DFT results

At the r²SCAN on HSE06 geometries level, a Sr dopant on a Hf site complexed with a Sn dopant on a Hf site in monoclinic HfO₂ (#14) (charge state -1, total spin 1/2, approximate point group C1) (remark: this charge is never the stable one) shows a total spin population on the Hf atoms of -0.02 electrons, a total spin population on the O atoms of 1.01 electrons, a total spin population on the Sn atoms of -0.01 electrons and a total spin population on the Sr atoms of 0.01 electrons.
At the r²SCAN on HSE06 geometries level, La on Hf's site next to Y on Hf's site in HfZrO4 (Pc) (polar orthorhombic phase, Hf and Zr in alternate (001) planes, charge -1, spin 1/2, about C1 symmetry) (remark: this charge is never the stable one) shows a total spin population on the Hf atoms of -0.01 electrons, a total spin population on the La atoms of 0.04 electrons, a total spin population on the O atoms of 0.98 electrons, a total spin population on the Y atoms of -0.01 electrons and a total spin population on the Zr atoms of -0.01 electrons.
According to HSE, a Si antisite on the Hf site complexed with a N dopant on an O site in hafnon (HfSiO₄) (Q = 0, S = 1/2, point group ~Cs) has a total spin population on the Hf atoms of -0.01 electrons, a total spin population on the N atoms of 0.90 electrons, a total spin population on the O atoms of 0.11 electrons and a total spin population on the Si atoms of 0.00 electrons.